monoclinic HfO2(010) between TiN(001) electrodes with 3.7 more O per nm², O atom (bonded to 1 Ti at 1.94 Å and 2 Hf at 2.02 to 2.29 Å; 5.2 Å from the defect's centre; 2.0 Å into the monoclinic HfO2(010) from the electrode's outer plane) at an O vacancy (4.3 Å into the monoclinic HfO2(010) from the electrode's outer plane) in a stack
functional: PBEsol ΔSCF on r²SCAN geometries
remark: atoms' shifts narrowly missed their lab check; one small model of the interface; includes a wider rearrangement of the stack; the shift's zero is unsure by a few tenths of an eV
O 1s binding energy shift referenced to the average in defect-free monoclinic HfO2(010) at 3–5.5 Å from the metal: -0.55 eV
initial-state binding-energy shift ΔE_init of O 1s w.r.t. the site average in pristine m-HfO2(010) at a distance of 3 to 5.5 Å from the metal: 0.00 eV
O 1s core-level shift due to final-state effects, taking as reference the mean line 3 to 5.5 Å from the metal in the defect-free monoclinic HfO2(010) film: -0.55 eV

amorphous Si3N4 (4.3 NH2 and 4.3 NH per nm²) with MoO2Br2 chemisorbed at a surface N-H site as N-MoO2Br* after loss of HBr, reaction MoO2Br* + H2 → MoHOBr(OH)*, in-plane cell area 1.16 nm²
functional: r²SCAN+rVV10
remark: one patch of a glass that a learned potential made; the precursor's own reaction is doubtful; the slab has a lower form
q_Bader of the reacting Mo atom at the transition state: 2.46 e
q_Bader of the reacting O atom at the transition state: -0.94 e

NiSi (Pnma), Y migration by the vacancy mechanism, on Ni's site, paired with a vacancy of Ni, axes b < a < c, rich limits set by the pure elements or spontaneous vacancies, ignoring other compounds
functional: r2SCAN meta-GGA
remark: this method missed its lab check; diffusion in real samples may be far faster
diffusion activation energy at the equilibrium vacancy concentration under Ni-rich conditions: 2.59 eV
diffusion activation energy at the equilibrium vacancy concentration under Si-rich conditions: 1.64 eV

amorphous In-Ga oxide (In:Ga = 1:2), Ga atom (neighbours O at 1.86, 1.90, 1.92, 1.98 and 2.07 Å; nearest metal Ga at 2.87 Å; 4.14 Å from the defect) at an O vacancy (charge +1; the missing O was bonded to 1 In and 2 Ga; nearest metals Ga at 1.5 Å, Ga at 2.1 Å, In at 2.2 Å, Ga at 3.4 Å and Ga at 3.4 Å)
functional: HSE06 on r²SCAN geometries
remark: a learned potential made the glass; this form is never the stable one in HSE06
spin-up minus spin-down s-electron count in the atomic PAW sphere: 0.001 electrons
atomic p spin population (PAW sphere): 0.001 electrons
l = 2 spin population in the atom's PAW augmentation sphere: 0.001 electrons

amorphous In-Ga-Zn-O (In:Ga:Zn = 1:3:6), Ga atom (neighbours O at 1.81, 1.81 and 1.81 Å; nearest metal Ga at 2.73 Å; 1.76 Å from the defect) at an O vacancy (charge +1; the missing O was bonded to 2 Ga and 1 Zn; nearest metals Ga at 1.6 Å, Ga at 1.8 Å, Zn at 2.5 Å, Ga at 3.4 Å and Zn at 3.5 Å)
functional: HSE06 on r²SCAN geometries
remark: not checked against measurements; a learned potential made the glass; this method's Ga and In couplings were 30 to 70% too small in two measured radicals; the isotropic part lacks core polarization; this form is never the stable one in HSE06
A_iso(⁶⁹Ga): 526 MHz
principal hyperfine parameter Aii(⁶⁹Ga), smallest by absolute value: 469 MHz
⁶⁹Ga hyperfine coupling Ayy (intermediate-magnitude principal value): 469 MHz
largest-magnitude principal value of the ⁶⁹Ga hyperfine tensor: 640 MHz

bare Ta(110), C atom (in C2H5O; bonded to 3 H and C) of reacted EtOH (split into C2H5O (on Ta) and H (on Ta)), coverage 0.81 per nm²
functional: r²SCAN ΔSCF on r²SCAN+rVV10 geometries
remark: other products may be lower
C 1s core-level binding energy relative to EF (calibrated against one experimental peak): 284.95 eV

the reaction Cu(dmap)* → Cu* + dmap* on Al-terminated θ-CuAl2(001), dmap: 1-dimethylamino-2-propoxide
functional: harmonic transition-state theory on optB88-vdW//rev-vdW-DF2
remark: the same calculation in rev-vdW-DF2 missed its lab check on barriers; the surface itself rearranges; the saddle has no imaginary mode on a rigid slab
log₁₀(k_−1/s⁻¹), reverse step, per site with θ = 1 for each reacting adsorbate, T = 300 °C: 7.9

loss of one H atom from adsorbed CH2CHCHC to the surface, forming CHCHCHC* and H*, on Si-terminated WSi2(112) in the tetragonal phase
functional: rev-vdW-DF2
remark: this method missed its lab check; the surface itself rearranges
activation energy (Ea) relative to the adsorbed reactant state: 1.44 eV

Zr3Al2 (P4_2/mnm), DFT-r2SCAN optimised crystal structure
functional: r2SCAN meta-GGA
average Fermi velocity: 2.48 ×10⁵ m/s

m-HfO2, In-on-Hf substitution complexed with an O vacancy, charge +2, spin 1/2, on the O site with 3 Hf at a mean 2.08 Å, about C1 symmetry, nucleus: O with 2 Hf at 2.19 to 2.27 Å, 1 In at 2.20 Å and 1 O at 2.50 Å, with the most spin
functional: HSE06 hybrid DFT
PAW-sphere p spin population of the atom: 0.635 electrons

amorphous In-Ga-Zn oxide (In:Ga:Zn = 4:2:3), O atom (bonded to 2 In and 1 Zn at 2.03 to 2.21 Å), defect-free, quenched sample 6
functional: LAK on r²SCAN geometries
remark: such values missed their lab check; a learned potential made the glass
¹⁷O C_Q: -3.31 MHz

amorphous In-Ga-Zn-O (In:Ga:Zn = 1:4:1), O atom (bonded to 1 In and 2 Ga; 3.86 Å from the defect) at interstitial H (charge -1; as H on metal; nearest metals Ga at 1.6 Å, Ga at 2.5 Å, In at 2.7 Å, Ga at 2.9 Å and Ga at 3.4 Å)
functional: r2SCAN meta-GGA
remark: not checked against measurements; a learned potential made the glass; usually not the lowest form at this charge; without the cell's charged background, about 0.2 eV higher per unit of positive charge; with the core hole its sign may differ
O 1s BE shift (initial state only) vs. mean O BE of the defect-free film: 0.18 eV
initial-state O 1s core-level binding energy shift relative to the same atom in the defect-free structure: -0.09 eV

the aqueous conversion of [Hf(C2H5NO2)(OH)2(H2O)3]²⁺ (pentagonal bipyramidal, singlet, ligand bound by 2 carboxyl O, protonated at amine N) to [Hf(C2H5NO2)(OH)2(H2O)5]²⁺ (dodecahedral, singlet, ligand bound by 1 carboxyl O, protonated at amine N), balanced by liquid water; ligand, in any protonation state: glycinate
functional: ωB97M-V/SMD//B3LYP-D4 with 12 explicit outer waters and a learned potential's vibrations
remark: not checked against measurements; unsure by about 10 kJ/mol
standard Gibbs energy change (ΔG°, 25 °C): 23.0 kJ/mol

O3 on the bare In0.5Ga0.5As(110) surface, not dissociated, surface concentration 0.69E14 cm-2
functional: r²SCAN+rVV10
remark: the alloy is an ordered stand-in; at best metastable, as a reacted form is lower in r2SCAN+rVV10
Bader net charge on the adsorbed molecule or its fragments: -1.24 e
VL shift upon adsorption: 0.32 eV

amorphous InGaZnO4, O atom (bonded to 2 In and 2 Ga; 3.36 Å from the defect) at an O vacancy (charge 0; the missing O was bonded to 3 In and 1 Zn; nearest metals Zn at 1.6 Å, In at 2.0 Å, In at 2.3 Å, In at 2.5 Å and Zn at 3.0 Å)
functional: r2SCAN meta-GGA
remark: such values missed their lab check; a learned potential made the glass
¹⁷O C_Q: 2.74 MHz
EFG asymmetry parameter η: 0.36

cubic rocksalt (B1) Al0.83Sc0.17N with 12.5% yttrium substitution on the cation sublattice, zero external stress, random alloy modelled by one Al34Sc8Y6N48 SQS
functional: DFT (PBEsol)
remark: the same calculation in r2SCAN+rVV10 missed its lab check
energy difference from the wurtzite phase, E − E_wurtzite: 142.3 meV per formula unit

polar orthorhombic Hf0.5Zr0.5O2 (space group 29) with cation-site Sr at 6.25% and compensating O vacancies on 3.12% of the O sublattice, fully relaxed at zero stress, one Hf15Zr15Sr2O62 special quasirandom structure, uniform switching path that exchanges the polar and spacer layers
functional: HSE06 on r²SCAN+rVV10 geometries
remark: not checked against measurements
polarization reversal barrier: 51.1 meV per formula unit

Na (P6_3/mmc), DFT-r2SCAN optimised crystal structure
functional: r²SCAN + Boltzmann transport with a constant mean free path
remark: this method missed its lab check
ordinary RH at 295 K (H ∥ a, low-field limit, negative if electron-like): -2.35 ×10⁻¹⁰ m³/C
ordinary Hall coefficient R0 in the low-field limit (T = 295 K, H ∥ c, negative for electrons): -2.35 ×10⁻¹⁰ m³/C
ordinary Hall coefficient R0 in the weak-field limit at 295 K, averaged over directions (negative for electron-like carriers): -2.35 ×10⁻¹⁰ m³/C

excess Na atom in non-crystalline Y2Si2O7, q = +1 e, Fermi level in mid-gap, arithmetic mean over the global-minimum sites of the cells
functional: PBEsol on r²SCAN geometries
remark: not checked against measurements; a learned potential made the glass; the glass settled further in some cells
solution energy relative to bulk Na: -1.83 eV
solution energy relative to a free Na atom: -2.98 eV

ferroelectric LiNbO3, Sn-on-Nb substitution
functional: HSE06 hybrid DFT
remark: a further charge may be stable; not checked against measurements
highest stable charge state: 3 e
minimum stable charge q_min: -1 e

elementary step CH3C(CH)(O)C(CH)CH2* + * → CH3C(O)C(CH)CH2* + CH* on Ru(10-11)
functional: RPBE//rev-vdW-DF2
remark: not checked against measurements
reaction energy at infinite separation of the adsorbed species: -1.42 eV

electron-impact polar dissociation of OsS gas to S⁻ + Os⁺
functional: PBE0-D3(BJ)//ωB97X-D3(BJ)
remark: not checked against measurements; includes a large, rough spin-orbit shift
thermochemical onset at 0 K: 10.29 eV

Zr(NO3)4 as a crystalline solid, molecular crystal, sp. gr. P21/c, Z(primitive) = 4, assumed isotypic with the Ti analogue
functional: rev-vdW-DF2
remark: this method missed its lab check on differences between like compounds; probably too high, as the crystal has no thermal expansion or disorder
Δ_subS at 298 K and 1 bar: 213 J/(mol K)

Sb–I pair (neutral atoms, isolated), lowest-energy state found, classical scattering from the repulsive branch, as a function of c.m. collision energy
functional: scalar-relativistic PBE0
remark: not checked against measurements
cross section for momentum transfer at an energy of 100 eV: 5.98 Å²
cross section for momentum transfer at an energy of 300 eV: 3.79 Å²
cross section for momentum transfer at an energy of 1000 eV: 2.14 Å²
cross section for momentum transfer at an energy of 3000 eV: 1.14 Å²